First-principles data

orthorhombic CaPtPb2O6 [Cmmm, no. 65] by r²SCAN => cell length a 7.566 Å, b 10.69 Å, unit-cell parameter c 3.489 Å, volumetric mass density 8.776 g/cm^3, average nearest-neighbor distance 2.100 Å, d_min(Pt–first shell) 1.990 Å